Calculated properties

## MgCd2F6 [P-31m]
rMS-RPBEl results
electron band mass: 0.51 m_e

## orthorhombic Ba2CoO3 [Immm, orthorhombic]
DFT-PBEsol results
bulk modulus K: 90 GPa

## orthorhombic nickel monoboride [Pnma, orthorhombic]
PBEsol+DMFT results
maximum dynamically screened moment of a d shell in the paramagnetic state: 0.049 μ_B
maximum short-time (τ = 0) d-shell moment: 1.056 μ_B
effective mass enhancement: 1.188

## HfTiPdCu [P4mm]
DFT-r2SCAN results
formation energy from the elements: -0.39 eV per atom

## Hf2Ge [I4/mcm], +4.5% shear strain between [001] and [110]
DFT-HSE06 results
remark: without LO-TO splitting
highest Γ-point phonon frequency: 253 cm^-1

## orthorhombic Y4BiAsO4 [Cmmm, orthorhombic]
DFT-HSE06 results
bulk modulus K: 79 GPa

## tetragonal Ti4C5 [I4/m, tetragonal], on the lattice of Ti4N5
DFT-r2SCAN results
lowest Γ-point phonon frequency excluding acoustic modes (imaginary reported as negative): 256.6 cm^-1

## In5GaAs2P4 [C2]
DFT-r2SCAN results
mean atomic volume: 25.6 Å3/atom

## orthorhombic CaMgRh2C2 [Fmmm, orthorhombic]
DFT-r2SCAN results
lowest Γ-point phonon frequency excluding acoustic modes (imaginary reported as negative): 17.36 cm^-1

## Pb2ZnSnSe4 [R-3m]
AM05 results
remark: doubtful: it includes the strain energy of another functional's geometry
formation energy from the elements: -0.48 eV per atom

## tetragonal KNaMg2As2 [P4mm, tetragonal]
DFT-r2SCAN results
lowest Γ-point phonon frequency excluding acoustic modes (imaginary reported as negative): 84.37 cm^-1
mean electronic dielectric constant ε∞: 6.357
mean long-wavelength refractive index: 2.521

## orthorhombic TiRuNiZn [Pmmm, orthorhombic]
rSCAN results
formation energy from the elements: -0.47 eV per atom

## tetragonal Al4SnSiSe2 [I-4, tetragonal]
DD-RSH-CAM results
calculated Eg: 1.46 eV

## In2NP [P3m1], -0.75% biaxial strain in the (0001) plane
DFT-PBEsol results
lowest Γ-point phonon frequency excluding acoustic modes (imaginary reported as negative): 38.72 cm^-1

## Zn2SnGeSb4 [I-4]
SevenNet-l3i5 (machine-learned potential) results
bulk modulus K: 37 GPa

## tetragonal Ag3Pd [I4/mmm, tetragonal], on the lattice of Ag3Cu
PET-OMat-S (machine-learned potential) results
remark: without LO-TO splitting
highest Γ-point phonon frequency: 190 cm^-1